Computed values

Within GW (G0W0@PBE), cubic lanthanum oxide fluoride (F4̄3m, no. 216) is found to have a calculated E_g (direct) of 7.470 eV.
Co2Cu3Al2 (R3m) (+1% biaxial strain in the (0001) plane) was studied in EAM (force field), where its volume per atom equals 13 Å³ per atom.